DFT results

crystal  symmetry  system  theory  cleaving energy [J m-2]
Se2Ta5  I4/mmm, no. 139  isolated sheet, layer count 2  r²SCAN+D3(BJ)  0.77
S6Sn2Ti  P-31m, no. 162  isolated sheet, 1L nanosheet  rev-vdW-DF2  0.30